MnPdAs (space group P4/nmm), compare: mixture by BEEF-vdW against the same mixture → ΔE vs. competing-phase mixture (BEEF-vdW) 50 meV/atom
orthorhombic K2CuSb (space group Cmcm), compare: mixture by BEEF-vdW against the same mixture → ΔE vs. competing-phase mixture (BEEF-vdW) -42 meV/atom